## EuNi4B4 in P42/n
GGA-PBE results
bulk modulus: 178 GPa

## BaMg2Pt in Cmcm
GGA-PBE results
bulk modulus: 36 GPa

## Sc2Au in Pnma
r2SCAN meta-GGA results
bulk modulus: 91 GPa

## La2Au7Sb3 in C2/m, no spin
r2SCAN meta-GGA results
bulk modulus: 84 GPa

## I3Br2Cl in Cmcm
r2SCAN+rVV10 results
bulk modulus: 12 GPa

## YKrCl3 in Pm-3m
r2SCAN+rVV10 results
bulk modulus: 43 GPa

## RbAuBr3 in C2/m
r2SCAN meta-GGA results
bulk modulus: 13 GPa

## Mo3B in P6_322
r2SCAN meta-GGA results
bulk modulus: 261 GPa

## VCrGeC in P6_3mc
r2SCAN meta-GGA results
bulk modulus: 165 GPa

## TaBeB in Pnma
GGA-PBE results
bulk modulus: 231 GPa

## PdAlO2 in R-3m
r2SCAN meta-GGA results
bulk modulus: 207 GPa

## ThCl2F2 in I41/amd
r2SCAN meta-GGA results
bulk modulus: 77 GPa